Cl-transfer step from adsorbed SiCl4 to the Mo(321) surface, SiCl4* → SiCl3* + Cl*
functional: RPBE//rev-vdW-DF2
remark: further bonds break past the saddle
transition-state energy referenced to the vapor-phase reactant: 0.34 eV

the (30-32)[1-210] symmetric tilt grain boundary in AlB2-type TiB2
functional: r2SCAN + Landauer transport
remark: this method missed its lab check on pure metals' clean boundaries
resistance-area product: 2.91 fΩ m²
electron reflection coefficient R (mean): 49.7 %
Landauer conductance per unit area: 0.1707 ×10¹⁵ S/m²

gaseous CrF5, name: chromium pentafluoride
functional: r2SCAN-D4//ωB97X-D3(BJ)
remark: not checked against measurements
vertical IE: 12.00 eV
vertical electron affinity: 4.24 eV
adiabatic electron affinity (EA_a): 4.80 eV
anion VDE: 5.09 eV

amorphous In2O3, O atom (bonded to 3 In; to 4 In without the defect; 1.65 Å from the defect) at an O vacancy (charge +2; the missing O was bonded to 4 In; nearest metals In at 1.9 Å, In at 2.3 Å, In at 2.6 Å, In at 2.8 Å and In at 3.0 Å)
functional: DFT (r2SCAN)
remark: not checked against measurements; a learned potential made the glass; without the cell's charged background, about 0.2 eV higher per unit of positive charge; with the core hole its sign may differ
initial-state chemical shift of the O 1s binding energy from its mean in the defect-free film: 0.31 eV
O 1s binding energy shift in the initial-state approximation, relative to the same atom without the defect: 0.32 eV

CaF2 (space group Fm-3m), calcium-site lanthanum (La_Ca), most favourable atomic arrangement for each defect charge
functional: hybrid DFT (HSE06)
remark: the supercell may bias an open shell's anisotropy; not checked against measurements
hydrostatic strain-induced shift in formation energy for charge state q = 0 at ΔV/V = -1.5%: 103 meV
hydrostatic strain-induced shift in formation energy for charge state q = 0 at ΔV/V = +1.5%: -99 meV
formation energy shift for q = 0 under -2% in-plane biaxial strain on (001), energetically preferred orientation: 168 meV
formation energy shift for q = 0 under +2% in-plane biaxial strain on (001), energetically preferred orientation: -248 meV
E_form(ε = -1%) − E_form(ε = 0), uniaxial σ ∥ [110], q = 0, lowest-energy orientation: 23 meV
E_form(ε = +1%) − E_form(ε = 0), uniaxial σ ∥ [110], q = 0, lowest-energy orientation: -32 meV

amorphous InGaZnO4 (a-InGaZnO4), O atom (bonded to 1 Ga and 2 Zn; 3.55 Å from the defect) at an O vacancy (charge +2; the missing O was bonded to 1 In, 1 Ga and 1 Zn; nearest metals In at 2.1 Å, Zn at 2.2 Å, Ga at 2.4 Å, Zn at 2.9 Å and Zn at 3.0 Å)
functional: DFT (r2SCAN)
remark: such values missed their lab check; a learned potential made the glass
¹⁷O quadrupole coupling C_Q (eQV_zz/h): 4.49 MHz
electric-field-gradient (EFG) asymmetry η: 0.20

splitting of chemisorbed CH3 into adsorbed CH2 and a hydrogen adatom on Al-terminated Al3Ta(110)
functional: RPBE//rev-vdW-DF2
reaction barrier measured from the adsorbed reactant: 1.81 eV

H-loss channel forming H2NO⁻ in DEA to gaseous NH2OH, parent molecule: hydroxylamine
functional: r2SCAN-D4//ωB97X-D3(BJ)
remark: not checked against measurements
thermochemical reaction threshold ΔE(0 K): 3.00 eV

gas-phase reaction SnMe3I → SnMe2I + Me
functional: a collision-limit estimate on ωB97M(2)//PBE0-D3(BJ)
remark: not checked against measurements
upper-limit estimate of log10(k∞ / s⁻¹) at T = 200 °C: -13.5
upper-limit estimate of log10(k∞ / s⁻¹) at T = 300 °C: -7.8
upper-limit estimate of log10(k∞ / s⁻¹) at T = 400 °C: -3.9

180° ferroelectric domain wall on (100) in tetragonal Pb0.833Ca0.167TiO3, one randomly generated configuration with 180 sites
functional: LDA on r2SCAN+rVV10 geometries
remark: not checked against measurements
domain wall formation energy (DWE): 245 mJ/m²

a-HfO2 (6.7 OH/nm²), reaction PH3 → PH2* + H*, 1.19 nm² supercell
functional: r2SCAN+rVV10
remark: one patch of a glass that a learned potential made; other bonds change too
q_Bader of the reacting Hf atom at the transition state: 2.65 e
q_Bader of the reacting O atom at the transition state: -1.40 e
q_Bader of the reacting P atom at the transition state: 1.60 e
q_Bader of the reacting H atom at the transition state: -0.52 e

a-SiO2 (4.1 OH/nm²), reaction O-H* + WCl5 → O-WCl4* + HCl at a full inhibitor layer of bis(dimethylamino)dimethylsilane (bound by SiMe2(NMe2)2 + H* → SiC4H12N* + C2H7N; 2.1 per nm²), 1.45 nm² supercell
functional: r2SCAN+rVV10
remark: not checked against measurements; one patch of a glass that a learned potential made; the slab has a lower form
adsorbed-product state energy with respect to the isolated reactants: -0.15 eV
energy of the separated products relative to the separated reactants: 0.27 eV

Hf(0001) substrate with a pseudomorphic Pd coating
functional: r2SCAN+rVV10
remark: this method missed its lab check on wetting; the slab's magnetism may be an artefact; this method wrongly makes the bulk metal magnetic
formation energy per atom of monolayer 1 relative to the unstrained bulk metal (negative = wetting): -1.18 eV
energy change per atom on transferring metal from its unstrained bulk to monolayer 2: 0.72 eV
energy change per atom on transferring metal from its unstrained bulk to monolayer 3: 0.32 eV
change in surface free energy from the first ML at 0 K, with the metal chemical potential set to the bulk metal: -2.15 J/m^2

CN* → C* + N* on Ru(10-15)
functional: rev-vdW-DF2
C–N distance in the transition state, breaking bond: 2.04 Å
imaginary frequency of the transition state (magnitude, rigid slab): 415 cm⁻¹
Bader charge on the adsorbate in the transition state (net): -1.22 e
zero-point energy correction to the forward activation energy: -0.04 eV

the gas-phase dissociative electron attachment e⁻ + SiF2(NEtMe) → SiF(NEtMe)⁻ + F
functional: B2GP-PLYP-D3(BJ)//ωB97X-D3(BJ)
remark: not checked against measurements
thermochemical reaction threshold ΔE(0 K): 4.81 eV

H-loss channel forming HSO2⁻ in DEA to gaseous SO2H2
functional: ωB97M-V//ωB97X-D3(BJ)
remark: not checked against measurements
thermochemical reaction threshold ΔE(0 K): 0.36 eV

a 5-atom Pt cluster on monolayer WSe2, lowest heaped or upright form
functional: r2SCAN+rVV10
shortest intracluster Pt–Pt distance: 2.53 Å
shortest interatomic distance to Se in the surface: 2.34 Å
total Bader charge of the cluster: -0.33 e
Hirshfeld net spin population N↑ − N↓ of the cluster: 1.8 μB
cluster adhesion energy referenced to the unrelaxed gas-phase cluster in its supported shape (positive means bound): 4.49 eV

gaseous IrCp(CO)(PMe3), name: carbonyl(cyclopentadienyl)(trimethylphosphine)iridium
functional: binary-encounter-Bethe (BEB) theory on Hartree-Fock orbitals with an ωB97M-V threshold
remark: not checked against measurements; Hartree-Fock's electronic state may differ from DFT's
σ_ion (total, electron impact, 8 eV): 0.453 Å²
σ_ion (total, electron impact, 10 eV): 1.34 Å²
σ_ion (total, electron impact, 12 eV): 2.85 Å²
σ_ion (total, electron impact, 15 eV): 5.57 Å²
σ_ion (total, electron impact, 20 eV): 11.9 Å²
σ_ion (total, electron impact, 30 eV): 21.6 Å²

nonpolar orthorhombic Pbcn polymorph of HfO2 at an Mn cation fraction of 3.12% and a compensating O-vacancy site fraction of 1.56%, unstressed, disorder represented by a single Hf31MnO63 quasirandom cell
functional: DFT (r2SCAN)
remark: not checked against measurements
pseudocubic lattice parameter, shortest axis: 4.906 Å
intermediate pseudo-cubic cell parameter: 5.227 Å
length of the longest pseudocubic cell edge: 5.733 Å

4H-SiC (space group P63mc), silicon-site vanadium, 4H polytype, quasi-cubic Si site, q = -1, spin moment 2 μB, defect density 1e20 cm⁻³, without phonon-carrier scattering
functional: r2SCAN + T-matrix and Boltzmann transport
remark: this method missed its lab check on dopants that give free carriers; the defect's scattering is probably a little low; leaves out scattering by the defect's spin or reorientation
in-plane (⊥ c) lattice thermal conductivity at 300 K: 232 W/m-K
κL ∥ c at 300 K: 198 W/m-K

the gas-phase abstraction Ni(EtCp)2 + H → Ni(cyclo[C(CH2CH2)CHCHCHCH])(EtCp) + H2
functional: transition-state theory with Eckart tunneling on ωB97M-V//ωB97X-D3(BJ)
remark: not checked against measurements; spin-contaminated; part of the path wasn't followed, so the barrier may be higher
log10 of the high-pressure-limit rate constant (cm³ molecule⁻¹ s⁻¹) at 100 °C: -16.8
log10 of the high-pressure-limit rate constant (cm³ molecule⁻¹ s⁻¹) at 200 °C: -15.6
log10 of the high-pressure-limit rate constant (cm³ molecule⁻¹ s⁻¹) at 300 °C: -14.8
log10 of the high-pressure-limit rate constant (cm³ molecule⁻¹ s⁻¹) at 400 °C: -14.2

sapphire (Al2O3), carbon interstitial (C_i), net spin moment: 1 μB for charge -1, 0 μB for charge -2
functional: r2SCAN + one-dimensional multiphonon theory with HSE06 coupling
remark: depends on where the coupling is taken; such values missed their lab check badly, and real capture can be far faster
electron capture cross-section σn at 300 K via direct multiphonon emission, defect charge q = -1 before capture: 6.7e-18 cm²

S segregant at the Ti-terminated Mo(110)/TiN(111) coincidence interface, 1 solute per 0.98 nm², 14:13 surface unit cell match, twist angle 0.8°, TiN strain 0.2% and -2.7%
functional: DFT (r2SCAN)
remark: not checked against measurements; an idealized interface, with no sites tried inside the TiN
surface segregation energy E_seg^surf relative to substitution in bulk Mo, solute on the Mo fracture surface (negative if bound): -4.69 eV

a free-standing (100) film of 8 cation layers cut from tetragonal (P42/nmc) Hf0.5Zr0.5O2, indexed on a 3.6 × 3.6 × 5.2 Å cell, Hf and Zr in alternate planes, with 2 H2O taken up on each face per 37 Å² cell
functional: PBEsol on r2SCAN+rVV10 geometries
remark: the same calculation in r2SCAN+rVV10 missed its lab check
surface formation energy (mean of both faces, relative to the crystal and free H2O at 0 K): 0.09 J/m^2

a 2-atom Ir cluster on monolayer MoTe2, lowest form found, unreacted with the surface
functional: HSE06+D3(BJ)//r2SCAN+rVV10
remark: the same calculation in r2SCAN+rVV10 missed its lab check; rests on an intact structure that is metastable against reacting with the surface
energy gain per atom on clustering of isolated adatoms (positive if clustering is favourable): 0.12 eV
detachment energy of one atom to an isolated adatom: 0.25 eV
E_bind per atom, free-atom reference (positive = stable): 3.54 eV

gas-phase dissociative electron attachment e⁻ + ZnHEt → ZnEt⁻ + H
functional: ωB97M-V//ωB97X-D3(BJ)
remark: not checked against measurements
thermochemical reaction threshold ΔE(0 K): 2.56 eV

cubic (zinc blende) Al0.67Sc0.33N with 4.17% cation substitution by Ca and 4.17% anion substitution by O, unstressed, disorder represented by a single Al30Sc16Ca2N46O2 quasirandom cell
functional: DFT (PBEsol)
remark: not checked against measurements
relative energy (wurtzite phase = 0): 124.0 meV per formula unit

gaseous ScF2⁻, singlet, anion of: scandium difluoride
functional: ωB97X-D3(BJ)
central atom–ligand distance d(Sc–F): 1.882 Å
bond angle ∠(F–Sc–F): 118 degrees

zinc-blende GaAs (space group F-43m), vacancy on As's site, charge +1, no free-carrier scattering
functional: r2SCAN + T-matrix and Boltzmann transport
remark: this method missed its lab check on dopants that give free carriers; the defect's scattering is probably a little low; a lower structure may have been missed; this charge state may not be the stable one
lattice thermal conductivity at 300 K for a defect concentration of 1 × 10¹⁷ cm⁻³: 42.4 W/m-K
phonon heat conductivity for 1 × 10¹⁸ defects per cubic centimetre at 300 K: 40.9 W/m-K
lattice thermal conductivity at 300 K for a defect concentration of 1 × 10¹⁹ cm⁻³: 32.5 W/m-K
lattice thermal conductivity (LTC) with 1 × 10^20 defects/cm^3 at T = 300 K: 16.0 W/m-K
κL at 300 K with 1 × 10²¹ defects/cm³: 5.68 W/m-K

bare In0.5Ga0.5P(110), reaction AsH3(g) → AsH2* + H* (dissociative adsorption; AsH2 goes to the Ga atom and H to the P atom) at two bonded surface atoms (bare Ga and bare P), 1.36 nm² surface cell
functional: rev-vdW-DF2//r2SCAN+rVV10
remark: r2SCAN+rVV10 missed its lab check on barriers; one random arrangement of the alloy
activation barrier from the adsorbed state: 0.99 eV
ETS − E(separated reactants): 0.47 eV
reverse barrier: 1.32 eV

rutile TiO2 with 1 Pb for Ti and 2 F for O in 8 formula units, lowest arrangement found, stress-free, space group Imm2, the ideal rutile cell's axes a ≤ b
functional: r2SCAN+rVV10
remark: this method missed its lab check; undoped rutile TiO2 comes out much too soft
frequency of the soft mode polarized along a: 211 cm⁻¹
frequency of the b-polarised soft phonon: 211 cm⁻¹
c-axis soft-mode frequency: 206 cm⁻¹
fraction of the a-axis ionic permittivity due to the soft mode: 0.38
fractional soft-mode contribution to ε_ion along b: 0.38
soft-mode dielectric strength normalised to the sum over all polar phonons (E ∥ c): 0.15

In-Ga-Zn oxide (amorphous, 1:1:4 metal atomic ratio), O atom (neighbours Zn at 1.93 Å (which has 4 O), Zn at 1.96 Å (4 O), Zn at 1.97 Å (4 O), Zn at 2.03 Å (4 O)), quenched sample #4, defects: none, rearranged to lower energy, broadening: 1 eV, energy calibration: measured ZnO peak
functional: LAK with a full core hole on r2SCAN geometries
remark: not checked against measurements; a learned potential made the glass
oxygen K-edge photoabsorption cross section at peak 1 of 3: 1.16 Mb
X-ray absorption cross-section σ at the 2nd of 3 O K-edge peaks: 0.51 Mb
O K-edge XAS peak height (absolute cross section, 3rd of 3 peaks): 0.38 Mb